Computed values

crystal, space group, case, method, net moment [μB/atom], measured
CoMnNiPt, Pmmm, +3% equibiaxial strain in (001), DFT (PBE), 1.52, -
Cr4Cu3GdO12, Immm, -, PBE+U, 0.35, -
Cd2CoMgO4, Cm, uniaxial strain ε = -3% along [001], DFT (PBEsol), 0.00, -
Co2Mn9O16Zn, C2, -, PBE+U, 0.04, -
CdMnSe2, Pm, +1% equibiaxial strain in (100), DFT (PBEsol), 0.00, -
awaruite (FeNi3), -, -, DFT-LDA, 1.15, "saturation moment per atom 1.2 μB (Cu3Au type, 0 K, ordered state)"
Co2Ni3Ru3, P-4m2, at the lattice parameters of Fe3Co2Ni3, DFT (PBE), 0.32, -
MnO2S2V, Pm, at p = 4 GPa, DFT (PBEsol), 0.38, -